Calculated properties

HSE06+D3(BJ)//r2SCAN+rVV10 predicts that a 2-atom Bi cluster on bare Ge(100), with buckled dimers (p(2×2)) (lowest form found, unreacted with the surface) (remark: the same calculation in r2SCAN+rVV10 missed its lab check; may include a change of the surface itself) has a binding energy per atom against isolated adatoms (positive if bound) of 0.65 eV and an energy to detach one atom as an isolated adatom of 1.30 eV.
r2SCAN ΔSCF on HSE06 geometries predicts that an added N atom (bonded to 1 O at 1.47 Å and 3 In at 2.17 to 2.19 Å; 7.0 Å into the amorphous In3GaZn2O8 from the interface) at an O vacancy with added N (charge +1; 7.0 Å into the amorphous In3GaZn2O8 from the interface) in a stack of amorphous Al2O3/amorphous In3GaZn2O8 heterostructure (remark: atoms' shifts narrowly missed their lab check; one small model of the interface; includes a wider rearrangement of the stack) has a core-level N 1s binding energy (from the valence band maximum of amorphous In3GaZn2O8, calibrated to one measured line) of 396.45 eV.
HSE06 predicts that interstitial O2 in low-density a-InGaZnO4 (4.75 g/cm³) (at a site beside a void where it rests at charge 0 as a triplet O2 molecule, with O bonded to Zn at 2.42 Å, and O bonded to no metal, Fermi level at the conduction band minimum, against O2 gas) (remark: a learned potential made the glass; not checked against measurements, and a related check on crystals missed; without dispersion; one site in one model) has a formation energy (charge 0) of -0.03 eV, a formation energy (charge -1) of -0.46 eV and a formation energy (charge -2) of -0.73 eV.
HSE06 gives vanadium on the indium site in cubic indium oxide (charge +1, spin 1/2, on the In site with 6 O at a mean 2.19 Å, about C2 symmetry, nucleus: O with 1 V at 1.88 Å and 3 In at 2.26 to 2.38 Å, 1.88 Å from the atom with the most spin, mean of 2 alike) an isotropic ¹⁷O hyperfine coupling a of 5.20 MHz, an axial ¹⁷O hyperfine coupling b (A∥ = a + 2b) of -2.41 MHz, a quadrupole coupling eQVzz/h of ¹⁷O of -2.41 MHz, a field-gradient asymmetry η of 0.79, a net spin on the atom (in its Voronoi cell) of -0.026 electrons and a net s spin on the atom (in its PAW sphere) of -0.001 electrons.
r2SCAN-D4//ωB97X-D3(BJ) predicts that the precursor complex for the gas-phase WOCl4 + SiHCl → WO(SiHCl2)Cl3 insertion (singlet) (remark: not checked against measurements) has an enthalpy at 298 K relative to the separated reactants of -76.9 kJ/mol.
ωB97M-V/SMD//B3LYP-D4 with 12 explicit outer waters and a learned potential's vibrations predicts that the aqueous conversion of [ScF2(OH)(H2O)3] (octahedral, singlet) to [ScF2(OH)(H2O)4] (capped octahedral, singlet) (balanced by liquid water) (remark: not checked against measurements; unsure by about 10 kJ/mol) has a standard Gibbs energy change at 25 °C of 11.0 kJ/mol.
r2SCAN ΔSCF on r2SCAN+rVV10 geometries gives a surface Hf atom (bonded to 7 O, and to N of the adsorbate; 1.9 Å below the adsorbate-free surface's top heavy atom) beside reacted W(NtBu)2(NMe2)2 (turned into C12H31N4OW (with OH from the slab, on Hf and O)) on hydroxylated (-111) face of monoclinic-phase HfO2 bearing 2.3 terminal and 2.3 bridging OH groups per square nanometer (coverage 0.57 per nm²) (remark: its lab check passed, but had no case like this; other products may be lower; less sure for a transition metal in a compound) a core-level Hf 4f7/2 binding-energy shift (relative to the substrate's own line) of 0.14 eV, an initial-state part of the Hf 4f7/2 shift (relative to the substrate's own line) of 0.23 eV and a final-state (screening) part of the Hf 4f7/2 shift (relative to the substrate's own line) of -0.09 eV.
transition-state theory with Eckart tunneling on PBE0-D3(BJ)//ωB97X-D3(BJ) gives the protonolysis channel of the gas-phase RhF6 + CH3C(O)OH reaction leading to Rh(CH3C(O)O)F5 + HF (remark: the same calculation in ωB97M-V missed its lab check on rates; overstated, as the saddle lies below the reactants) a log10 of the rate constant in cm³ molecule⁻¹ s⁻¹ (100 °C, high-pressure limit) of -13.4, a log10 of the rate constant in cm³ molecule⁻¹ s⁻¹ (200 °C, high-pressure limit) of -13.2, a log10 of the rate constant in cm³ molecule⁻¹ s⁻¹ (300 °C, high-pressure limit) of -13.0 and a log10 of the rate constant in cm³ molecule⁻¹ s⁻¹ (400 °C, high-pressure limit) of -12.9.
r2SCAN+rVV10 gives a Cl atom (bonded to Mo) of intact adsorbed MoO2Cl2 on adsorbate-free hexagonal La2O3(0001) (coverage 0.83 per nm²) a bond length Cl-Mo of 2.31 Å and a height above the adsorbate-free surface's top heavy atom of 4.4 Å.
HSE06 on r2SCAN geometries predicts that an In atom (with a share of the trapped electrons; neighbours O at 2.11, 2.22 and 2.25 Å; nearest metal In at 2.92 Å; 2.64 Å from the defect) at interstitial H (charge -1; as a hydroxyl; nearest metals Ga at 2.3 Å, Ga at 2.5 Å, In at 2.6 Å, In at 3.1 Å and In at 3.2 Å) in amorphous In-Ga-Zn oxide (In:Ga:Zn = 3:2:1) (remark: such values missed their lab check, which had only other elements; a learned potential made the glass; metals trap two of the electrons, and in HSE06 such forms are almost never as stable as charge +1; includes a lasting rearrangement of the glass) has a quadrupole coupling C_Q of ¹¹⁵In of -359 MHz and a field-gradient asymmetry η of 0.30.
optB86b-vdW predicts that monolayer H-MoTe2 on a polar monolayer of α-In2Se3-type Ga2Te3 (2×2 on √3×√3 cells, rotated by 30°, the polar layer strained to fit, as the polar layer's dipole switches from away from H-MoTe2 to toward it) (remark: not checked against measurements; rough, as the gap is nearly or fully closed; sensitive to the choice of valence shells) has a change in energy of 1.49 meV/Å².
r2SCAN with HSE06 band edges + a polaron self-interaction correction predicts that the point defect Ca_{Hf} in ordered Hf0.5Zr0.5O2 (P21, no. 4) (an ordered alloy) (remark: a charge may not be stable; the host's gap may be too narrow; the carriers probably lie mostly on the host's atoms) has a transition level above valence band (-1/-2) of 1.08 eV and a transition level below conduction band (-1/-2) of 4.63 eV.